compound; space group; case; functional; remark; γ_surf [J m⁻²]
P4S4; P21/c; (101) surface; r2SCAN+rVV10; -; 0.2
potassium aluminium sulfate (KAl(SO4)2); P-3m1, trigonal; (10-11)-oriented surface; r²SCAN; perhaps lowered by a distortion; 0.4
Hf6CN2; P-31m; (0001) surface; r²SCAN; -; 2.2
Sr3MgTiO6(11-20) surface; R-3c, rhombohedral; -; r²SCAN; -; 1.1